First-principles data

Task: estimate the DFT (r2SCAN) result for the (10-10) surface plane of hexagonal Zr5CuSb3 (P6_3/mcm).
Answer: surface formation energy 1.24 J m⁻²

Task: estimate the r²SCAN+rVV10 result for the (1 0 1) surface plane of monoclinic Cu6I5Br (Cm).
Answer: surface formation energy 0.25 J m⁻²

Q: What does DFT (r2SCAN) give for the (100) surface of KMgH3 (Pm-3m)?
A: The surface formation energy is 0.46 J m⁻².

Q: What does DFT (r2SCAN) give for the (1 3 1) surface plane of orthorhombic RbZnSn3 (Cmcm)?
A: The surface formation energy is 0.42 J m⁻².